unfunctionalized (0001) face of hexagonal La2O3, O atom (in CHO2; bonded to C, and to 2 La of the surface) of reacted HCOOH (split into CHO2 (on La) and H (on O)), at a coverage of 0.83/nm² by r²SCAN+rVV10 (remark: other products may be lower) -> internuclear distance of the oxygen-carbon bond 1.26 Å, shortest O(adsorbate)–La(surface) bond length 2.58 Å, max. O-La bond length (adsorbate-substrate) 2.98 Å, height relative to the topmost heavy atom of the surface before adsorption 1.4 Å